At the harmonic transition-state theory on optB88-vdW//rev-vdW-DF2 level, Zn(C2H5)2* + MoF5* → Zn(C2H5)2F* + MoF4* on Mo(110) (remark: the same calculation in rev-vdW-DF2 missed its lab check on barriers; a bond is so stretched that an adsorbate may be little more than its pieces; no saddle, as the path falls straight to the products) shows a log10(k_rev/s⁻¹) at 300 °C, per site at unit coverages of 8.9.